DFT results

collision-limit rate theory on PW6B95-D3(BJ)//ωB97X-D3(BJ) gives the ligand-exchange pathway from MoO2I2 + AlCl3 to MoO2ClI + AlCl2I in the gas phase (remark: not checked against measurements; no saddle was found, and the real rate may be far lower) a common logarithm of an upper bound on the second-order rate coefficient in cm³ molecule⁻¹ s⁻¹ at 100 °C in the infinite-pressure limit of -10.9, a common logarithm of an upper bound on the second-order rate coefficient in cm³ molecule⁻¹ s⁻¹ at 200 °C in the infinite-pressure limit of -10.4, a common logarithm of an upper bound on the second-order rate coefficient in cm³ molecule⁻¹ s⁻¹ at 300 °C in the infinite-pressure limit of -10.2 and a common logarithm of an upper bound on the second-order rate coefficient in cm³ molecule⁻¹ s⁻¹ at 400 °C in the infinite-pressure limit of -10.0.